Calculations on the scandium indium nitride ScInN2 (space group R3m, No. 160) with DFT (PBEsol) yield a frequency of the lowest Γ-point optical mode (negative values denote imaginary frequencies) of 106.3 cm-1, an average ε_∞ of 7.104, a κ_l,avg (300 K) of 62.56 W/(m·K), a basal-plane (⊥ c) lattice thermal conductivity at T = 300 K of 74.42 W/(m·K), a lattice thermal conductivity κ_L along c at 300 K of 38.82 W/(m·K) and a Tr(κ_L)/3 at 300 K with zero isotopic mass variance of 62.86 W/(m·K).